Calculated properties

- monoclinic BeZn3Te2S2 (C2): DFT (r2SCAN) enthalpy of formation -0.75 eV/atom
- monoclinic ordered Ba1.5Sr0.5Pd2Ag (C2): DFT (r2SCAN) enthalpy of formation -0.52 eV/atom
- tetragonal Hf2Sn intermetallic (I4/mmm): RPA@PBEsol (remark: doubtful: it includes the strain energy of another functional's geometry) enthalpy of formation -0.35 eV/atom
- tetragonal BaEu4Li intermetallic (P4/mmm): DFT (r2SCAN) enthalpy of formation 0.00 eV/atom
- tetragonal MgLi2SbS4 (I-42m): r²SCAN+SOC (remark: doubtful: it includes the strain energy of another functional's geometry) enthalpy of formation -1.01 eV/atom
- Ti3W3Ge2Si (P-62m): hybrid DFT (HSE06) enthalpy of formation -0.43 eV/atom
- cubic cesium rubidium telluride CsRbTe (F-43m): DFT-LDA enthalpy of formation -1.15 eV/atom
- cubic yttrium silicide Y3Si (Pm-3m): DFT (PBEsol) enthalpy of formation -0.30 eV/atom